* argutite (GeO<sub>2</sub>), +0.8% uniaxial strain along [100]: rigid-ion Morse (force field) strain-induced change in total energy 0.623 meV per atom, uniaxial stress (tension positive) 2.649 GPa
* ordered Ge<sub>0.5</sub>Si<sub>2.5</sub>N<sub>4</sub> (space group Pm, no. 6), +1.6% uniaxial strain along [100]: PBE strain-induced change in total energy 2.362 meV per atom, uniaxial stress (tension positive) 4.498 GPa
* LiH (space group Fm-3m, no. 225), -3% uniaxial strain along [110]: r2SCAN strain-induced change in total energy 2.344 meV per atom, uniaxial stress (tension positive) -3.209 GPa
* ordered Zn<sub>2</sub>Ge<sub>0.5</sub>Si<sub>0.5</sub>O<sub>4</sub> (space group I-4, no. 82), +4.5% uniaxial strain along [100]: rigid-ion Morse (force field) strain-induced change in total energy 4.879 meV per atom, uniaxial stress (tension positive) 3.134 GPa
* ordered In<sub>0.5</sub>Al<sub>0.5</sub>P<sub>0.5</sub>Sb<sub>0.5</sub> (space group R3m, no. 160), +2% uniaxial strain along [11-20]: MACE-MPA-0+D3(BJ) (machine-learned potential) strain-induced change in total energy 2.312 meV per atom, uniaxial stress (tension positive) 1.360 GPa
* ordered W<sub>0.5</sub>Mo<sub>0.5</sub>O<sub>2</sub> (space group Cmmm, no. 65), +1.5% uniaxial strain along [010], other dimensions held: RPBE (remark: doubtful: it includes the strain energy of another functional's geometry) strain-induced change in total energy -1.395 meV per atom
* WS<sub>3</sub> (space group Pm-3m, no. 221), +4.5% biaxial strain in the (001) plane, other dimensions held: GFN1-xTB (tight binding) strain-induced change in total energy 77.14 meV per atom, mean biaxial stress (tension positive) 9.347 GPa
* K4InTaCl12 (space group R-3m), -1.5% biaxial strain in the (0001) plane: PET-OMAD-S+D3(BJ) (machine-learned potential) strain-induced change in total energy 1.420 meV per atom, mean biaxial stress (tension positive) -0.625 GPa
* Cs<sub>3</sub>AlO<sub>3</sub> (space group P2<sub>1</sub>/c, no. 14), +3% shear strain between [100] and [010]: PET-OMat-S (machine-learned potential) strain-induced change in total energy 0.383 meV per atom, τ 0.167 GPa
* CaZn<sub>2</sub>Cu<sub>3</sub> (space group Cmmm, no. 65), -3% uniaxial strain along [100]: PBEsol strain-induced change in total energy 4.757 meV per atom, uniaxial stress (tension positive) -3.128 GPa
* CaH<sub>2</sub>O<sub>2</sub>, freestanding sheet, +1.5% biaxial strain in its plane: MACE-MPA-0 (machine-learned potential) strain-induced change in total energy 1.796 meV per atom, avg. in-plane σ<sub>2D</sub> (tension > 0) 0.828 N/m
* PdNi<sub>3</sub>GeSi<sub>3</sub> (space group Pm, no. 6), -1.5% biaxial strain in the (100) plane: PBE (remark: doubtful) strain-induced change in total energy 4.247 meV per atom
* BeNi (space group Pm-3m, no. 221), +1.6% biaxial strain in the (001) plane: PET-MAD-S 1.6 (machine-learned potential) strain-induced change in total energy 4.252 meV per atom, mean biaxial stress (tension positive) 4.825 GPa
* orthorhombic perovskite ScAlO<sub>3</sub>, +2.4% biaxial strain in the (001) plane: rigid-ion Morse (force field) strain-induced change in total energy 14.37 meV per atom, mean biaxial stress (tension positive) 9.675 GPa
* AlVC<sub>2</sub> (space group P3m1, no. 156), +2% uniaxial strain along [0001]: PET-OMat-S (machine-learned potential) strain-induced change in total energy 2.794 meV per atom, uniaxial stress (tension positive) 4.182 GPa
* ordered Mg<sub>0.5</sub>Hg<sub>0.25</sub>Zn<sub>0.25</sub>O (space group P4mm, no. 99), +2.4% shear strain between [110] and [001]: PET-MAD-S 1.6 (machine-learned potential) strain-induced change in total energy 0.864 meV per atom, τ 0.985 GPa
* rhombohedral LaGaO<sub>3</sub>, +1.5% biaxial strain in the (0001) plane: PBE strain-induced change in total energy 5.852 meV per atom, mean biaxial stress (tension positive) 5.021 GPa
* ordered Cd<sub>0.5</sub>Zn<sub>0.5</sub>WO<sub>4</sub> (space group P2, no. 3), +0.8% biaxial strain in the (100) plane: PBEsol+U strain-induced change in total energy 0.882 meV per atom, mean biaxial stress (tension positive) 1.694 GPa
* AgLiTaNbO<sub>6</sub> (space group R3, no. 146), +2% uniaxial strain along [0001], other dimensions held: MACE-MPA-0 (machine-learned potential) strain-induced change in total energy 2.628 meV per atom, uniaxial stress (tension positive) 3.467 GPa
* marcasite FeTe2 (space group Pnnm), -1% uniaxial strain along [010]: PBE strain-induced change in total energy 1.439 meV per atom, uniaxial stress (tension positive) -2.173 GPa
* V<sub>2</sub>Al<sub>5</sub> (space group P4/mbm, no. 127), +0.5% uniaxial strain along [100]: MACE-MPA-0 (machine-learned potential) strain-induced change in total energy 0.253 meV per atom, uniaxial stress (tension positive) 1.028 GPa
* La<sub>7</sub>Ni<sub>3</sub> (space group P6<sub>3</sub>mc, no. 186), +1% biaxial strain in the (10-10) plane: MACE-MPA-0 (machine-learned potential) strain-induced change in total energy 0.891 meV per atom, mean biaxial stress (tension positive) 0.496 GPa
* Sr<sub>2</sub>PdO<sub>3</sub> (space group Immm, no. 71), +2% uniaxial strain along [001]: PBEsol strain-induced change in total energy 3.929 meV per atom, uniaxial stress (tension positive) 4.271 GPa
* ordered NaTa<sub>0.5</sub>Nb<sub>0.5</sub>O<sub>3</sub> (space group Fm-3m, no. 225), +2% uniaxial strain along [110]: r2SCAN strain-induced change in total energy 3.604 meV per atom, uniaxial stress (tension positive) 4.903 GPa